Simulation summary

* FePt₂Ni in P4/mmm, No. 123, -1.5% strain applied along the [001] axis: rev-vdW-DF2 density of states within about 0.2 eV of the Fermi energy 0.948 states/eV per atom, average Fermi velocity 3.057 10⁵ m/s, spin polarization near E_F -56.76 %, largest single-site spin moment (m_max) 3.087 μB, E(ε) − E(0) 1.648 meV/atom, σ (uniaxial, tension positive) -2.508 GPa
* PbCdSSe in P63mc, at 1 GPa: RS-DDH calculated electronic band gap 1.69 eV
* rock-salt ZnO in Fm3̄m, No. 225, (110) in-plane biaxial strain of +0.75%: r2SCAN E(ε) − E(0) 1.072 meV/atom, mean in-plane stress σ_∥ (positive = tensile) 2.290 GPa
* Pb₂TeCl₂ in C2/m, No. 12: DD-r²SCANH calculated electronic band gap 2.75 eV
* AlInW2O8 in P-3m1: r2SCAN calculated minimum direct band gap 4.245 eV
* GaAl₃BP₅ in R3m, No. 160: LDA (remark: doubtful: it includes the strain energy of another functional's geometry) E_f -0.40 eV/atom
* AgTl₂AlF₆ in Fm3̄m, No. 225: HSE06 E_f -2.48 eV/atom
* InAl₂GaP₂Sb₂ in Pm, No. 6, keeping the InAl₂GaAs₂Sb₂ lattice: HISS calculated minimum direct band gap 0.999 eV
* FrBiF₆ in R3̄, No. 148: r2SCAN E_f -2.39 eV/atom
* BeCdSn₂As₄ in I4̄, No. 82: TASK direction-averaged hole mass m_h (harmonic mean) 0.144 m0
* Rb₂Ag₂SeTe in P6̄m2, No. 187: LDA E_f -0.65 eV/atom
* CsRbLi₂Te₂ in P4mm, No. 99: HSEsol calculated minimum direct band gap 3.095 eV
* GeTe₂ in Pbcn, No. 60, sheared by +6.75% between the [100] and [001] axes: PBEsol E(ε) − E(0) 9.018 meV/atom, shear stress 1.528 GPa
* AlZr₄InC₂ in P6̄m2, No. 187: LDA density of states within about 0.2 eV of the Fermi energy 0.321 states/eV per atom
* LiAlS₂ in R3̄m, No. 166: HSE06 mean atomic volume 15.7 Å^3/atom
* K₂AgSbO₄ in I4̄, No. 82: HSE06 mean atomic volume 18.7 Å^3/atom